| crystal | symmetry | method | result |
|---|---|---|---|
| V2CuSn | P4/mmm | r2SCAN | absorption cross section per unit volume of a small sphere in water from 400 to 700 nm 11 μm²/μm³; absorption cross section per unit volume of a small sphere in water from 700 to 1350 nm 4.7 μm²/μm³ |
| BrI₂NaSr | P2₁/m, monoclinic | r2SCAN+rVV10 shifted to the HSE06 gap | long-wavelength refractive index 1.81; high-frequency dielectric constant ε∞ 3.26; optical constant n at 589 nm 1.85; birefringence Δn at long wavelengths 0.022; birefringence at 589 nm 0.024; Abbe's number 27 |
| LuPtSn | P-62m | r2SCAN | dNN(Pt–Sn) 2.76 Å; dNN(Lu–Pt) 2.98 Å |
| NbNiP₂ | P6₃/mmc, hexagonal | r2SCAN | 4d-projected electron count per Nb site in the occupied bands 4.4; mean energy of the filled niobium 4d states measured from the Fermi level -2.80 eV; 3d-projected electron count per Ni site in the occupied bands 8.8; mean energy of the filled nickel 3d states measured from the Fermi level -2.86 eV; 3p-projected electron count per P site in the occupied bands 3.6; mean energy of the filled phosphorus 3p states measured from the Fermi level -4.20 eV |
| CsHTe | Amm2, orthorhombic | r2SCAN+rVV10 | bulk modulus 13 GPa |
| RhSn₂Y₃ | Pnma, orthorhombic | r2SCAN | theoretical E_gap 0.00 eV |
| Rb4PoO | Cmcm | r2SCAN+rVV10 | mean atomic volume 36.4 Å3/atom |
| Ge₄Mn₁₂N₃ | P4/m, tetragonal | r2SCAN | Bader volume averaged over Mn sites 11.6 Å³; Bader volume averaged over Ge sites 20.3 Å³; Bader volume averaged over N sites 10.3 Å³ |